Computed values

Mo(110)-(2×1) with 0.5 ML of O in threefold hollow sites, surface Mo atom (bonded to O and 10 Mo, and to Cl of the adsorbate; 1.1 Å below the adsorbate-free surface's top heavy atom; one of 4 alike) beside the adsorbed product of the step TiCl4 → TiCl3* + Cl*, areal coverage of 0.89 per square nanometer / PBEsol ΔSCF on r2SCAN+rVV10 geometries (remark: its lab check passed, but had no case like this; the product may have lower forms) / Mo 3d5/2 BE (vs. E_F, one-point calibration to experiment): 228.00 eV / XPS chemical shift of Mo 3d5/2 from the substrate component: 0.11 eV